Calculated properties

| Formula | Space group | Case | experiment | Method | Remark | Calculated band gap [eV] |
|---|---|---|---|---|---|---|
| tetragonal ordered GaP₀.₈₇₅Sb₀.₁₂₅ | I4̄2m | - | - | HSE | - | 1.90 |
| monoclinic Sn₃STe₂ | C2/m | at the lattice parameters of Ge₃STe₂ | - | HSE | - | 0.00 |
| rhombohedral Sc₄RhCo₂Hg | R3̄m | -2.4% (0001) biaxial strain | - | HSE12 | - | 0.00 |
| cubic Sr₂HfPtO₆ | Fm3̄m | at 5 GPa | - | DD-RSH-CAM | - | 5.00 |
| LaLu2TaO7 | Cmcm | - | - | HSE | - | 5.12 |
| cubic WRh₇ | Fm3̄m | - | - | HSE | - | 0.00 |
| trigonal MgMnTeO₆ | P312 | at 6 GPa | - | HSE | not the ground state | 3.75 |
| wurtzite cadmium selenide | P6₃mc | strained +2.25% in shear between [0001] and [112̄0] | unstrained CdSe (α, P63mc): band gap 1.74 eV (298 K) | DD-r2SCANH | - | 1.89 |
| trigonal ordered In₀.₅Ga₀.₅S | P3m1 | - | - | HSEsol | - | 1.94 |
| rhombohedral Ag₄BaAs₂ | R3̄m | - | - | HSE | - | 0.00 |
| SnBiTe3 | P21/m | - | - | TPSS | - | 0.00 |
| YFeB | P4/nmm | - | - | PBEsol+DMFT | - | 0.00 |
| orthorhombic ScBiO₄ | Cmmm | +1% (010) biaxial strain | - | MN12-SX | - | 1.97 |
| monoclinic C₂I₄O₂Pt₂ | C2/c | +0.8% (010) biaxial strain | - | sX-LDA | - | 2.09 |
| monoclinic La₄Zn₄Al₃In | Pm | -0.75% uniaxial deformation along [100] | - | HSE | - | 0.00 |
| orthorhombic CuNiO₂ | Pmmm | -1% uniaxial deformation along [010] | CuNiO2 (phase not stated): band gap 2.4 eV (sol-gel film on p-Si) | GGA-PBEsol | - | 0.00 |
| Pb2MgSe3 | Immm | +2% biaxial strain in the (001) plane | - | r²SCAN | - | 1.06 |
| orthorhombic TiCoRhSi | Cmmm | +1% (001) biaxial strain | - | WC | - | 0.00 |
| TlHBr2 | I4/mcm | +1.5% shear strain between [110] and [001] | - | r²SCAN | - | 2.75 |
| orthorhombic Cu₂MgCl₄ | Ama2 | - | - | HSE | - | 2.93 |
| monoclinic C₁₂H₁₆CdN₂O₈ | C2/m | at 1.5 GPa | - | HSE06+D3(BJ) | - | 4.80 |
| tetragonal Fe₈Ag | I4/mmm | -2.4% (001) biaxial strain | - | GGA-PBEsol | - | 0.00 |
| Ag3Sn | Fm-3m | - | Ag3Sn (Pmmn): band gap 0 eV (a metal, no gap) | HSE | - | 0.00 |
| MgSnSeTe | P63mc | - | - | LC-ωPBE | - | 5.00 |
| monoclinic ZnSb₂SeSCl₂ | Cm | at the lattice parameters of HgSb₂SeSCl₂ | - | r²SCAN | - | 0.65 |
| trigonal Zr₃Pt₂NiGe₃ | P3m1 | -1% (112̄0) biaxial strain | - | GGA-PBEsol | - | 0.83 |
| orthorhombic CaZnO₂ | Pmmn | - | - | GGA-PBEsol | - | 2.40 |
| NpBr4 | I41/amd | +0.75% biaxial strain in the (100) plane | - | optB86b-vdW+U+SOC | - | 0.60 |
| tetragonal Cs₂FeBrF₆ | I4/mmm | +1.2% uniaxial deformation along [110] | - | HSE12 | - | 3.71 |
| orthorhombic CaVCrB₆ | Imm2 | -0.8% (001) biaxial strain | - | r²SCAN | - | 0.00 |
| InOBr | Pmmn | on the lattice of TlOBr | - | HSE06+D3(BJ) | - | 3.26 |
| tetragonal Ba₂ZnAg₃Sn₄ | P4̄m2 | at the lattice parameters of Ba₂MgAg₃Sn₄ | - | GGA-PBEsol | - | 0.00 |